DFT results

According to PET-OMAD-S (machine-learned potential), Ca₂Ir [Fm3̄m] has a bulk modulus of 52 GPa. According to HSE, Cu₂SiS₃ [Cmc2₁] (remark: without LO-TO splitting) has a highest zone-center phonon of 573 cm⁻¹. When PtTe (orthorhombic) is measured, the band gap is 0 eV (a metal, no gap). According to GGA-PBEsol, PtTe [R3m] has a calculated band gap of 0.00 eV. According to B1WC, SrSeO₄ [I4₁/a] ((001)-plane biaxial strain: -0.75%) has a calculated smallest direct gap of 5.616 eV.